| crystal | space group | theory | formation energy [eV/atom] |
|---|---|---|---|
| V2W4B2C5 | P-6m2 | DFT (r2SCAN) | -0.33 |
| Sr3Lu4O9 | R3 | DFT (r2SCAN) | -3.48 |
| Ti9Ta3Sn6C8 | Pm | DFT (r2SCAN) | -0.75 |
| K12Hg2BiTe5 | R-3m | r2SCAN+rVV10 | -0.99 |
| τ-Ti3Co20B6 | - | DFT (r2SCAN) | -0.27 |
| Mn4Co4Rh4SnSb3 | Cmmm | DFT (r2SCAN) | -0.34 |
| ordered GeSe0.875S0.125 | P-1 | r2SCAN+D4 | -0.23 |
| ordered ZnTe0.8Se0.2 | I-4 | HSEsol | -0.63 |